Calculated properties

- α-Ga2O3 (R-3c) with Nb on 6.25% of the Ga sites (2.6×10²¹ cm⁻³), periodic array of neutral dopants, at the undoped r2SCAN lattice, no spin-orbit coupling: HSE06 on r²SCAN geometries (remark: not checked against measurements) calculated mean energy of the majority-spin in-gap impurity band above the valence band maximum 4.22 eV, calculated lower edge of the majority-spin in-gap impurity band relative to the VBM 4.18 eV, calculated top of the majority-spin in-gap impurity band relative to the VBM 4.26 eV, filling fraction of the dopant-induced majority-spin band in the gap 100 %, Nb character of the majority-spin in-gap impurity band 80 %, in-gap IB weight on the NN atoms of Nb (majority spin, ↑) 11 %